Computed values

[Fe(OH)4]²⁻ anion in water, tetrahedral, quintet
functional: ωB97M-V/SMD//B3LYP-D4 with no outer waters
WBI of the Fe–O(hydroxide) bond: 0.29